DFT results

* RuSc3Si3 (C2/m): r²SCAN volume 17 Å³ per atom
* Al2Cu3Zr3 (P-62m): r²SCAN mean interband ε2 from 800 to 2500 nm 35
* Nb5Ti5As6 (Amm2): r²SCAN reflectance (450 nm) 53 %, reflectance (550 nm) 57 %, reflectance (633 nm) 58 %, reflectance (650 nm) 59 %
* Zn5AgNi4 (P4/mmm): r²SCAN plasma frequency 6.21 eV, rms Fermi velocity 7.63 ×10⁵ m/s, resistivity times mean free path 10.7 ×10⁻¹⁶ Ω m², lowest plasma frequency 5.63 eV, highest plasma frequency 7.24 eV, resistivity times mean free path along best axis 8.91 ×10⁻¹⁶ Ω m²
* PbAl5Ba5 (P-6m2): r²SCAN wavelength (dip in reflectance) 480 nm, reflectance (dip in reflectance) 47 %
* ZnNi3Co (P21/m): r²SCAN electrons per atom (filled shells, Co 3d) 7.7, band centre from the Fermi level (filled shells, Co 3d) -2.85 eV, electrons per atom (filled shells, Ni 3d) 8.9, band centre from the Fermi level (filled shells, Ni 3d) -2.04 eV, electrons per atom (filled shells, Zn 3d) 10, band centre from the Fermi level (filled shells, Zn 3d) -7.42 eV
* Rb2Si4O9 (P63/m): r²SCAN electron density of states mass 0.44 m_e, effective density of conduction states at 300 K 7.3e+18 per cm³, distance to the next conduction band 1.93 eV, hole mass 2.7 m_e, hole density of states mass 5.9 m_e, effective density of valence states at 300 K 3.6e+20 per cm³
* Ga2SrSe4 (Cccm): GW (G₀W₀@r2SCAN) calculated band gap 3.3 eV
* Li4TeS (P4/mmm): r2SCAN + SOC valence spin splitting 0.00 meV, valence spin splitting coefficient α 0.00 eV Å, conduction spin splitting 0.00 meV, conduction spin splitting coefficient α 0.00 eV Å
* BiIn3Hf12 (P4/mmm): r²SCAN volume 22 Å³ per atom
* Cu2BiLaO2Te2 (P4mm): r²SCAN gap slope with pressure 65.9 meV/GPa, calculated gap slope with log volume -4.64 eV, calculated least direct gap slope with log volume -4.94 eV, hydrostatic bulk modulus 70.4 GPa
* NpKS3 (Pm-3m): r2SCAN+rVV10 plasma frequency 2.00 eV, rms Fermi velocity 3.27 ×10⁵ m/s, resistivity times mean free path 45.9 ×10⁻¹⁶ Ω m², spin polarisation of current 100 %
* K2LiTa6O12(PO4)3 (P1): r²SCAN energy above hull 0.0 meV/atom, cohesive energy 6.47 eV/atom, density 5.18 g/cm³, formation energy with spin-orbit coupling -2.876 eV/atom
* Ca8H2As4O (I4/mmm): r²SCAN nearest neighbours (Ca–H) 2.21 Å, nearest neighbours (Ca–O) 2.24 Å, nearest neighbours (Ca–As) 2.93 Å, nearest neighbours (H–As) 2.98 Å
* Ca3Au2Zn2P4 (P-3m1): r²SCAN interband ε2 (0.5 eV) 13, interband ε2 (0.75 eV) 5.0, interband ε2 (1 eV) 3.6, interband ε2 (1.25 eV) 3.1, interband ε2 (1.5 eV) 2.7, interband ε2 (2 eV) 4.4
* Ca2Mg15In2 (R-3m): r²SCAN electrons outside the atoms per formula unit 11.78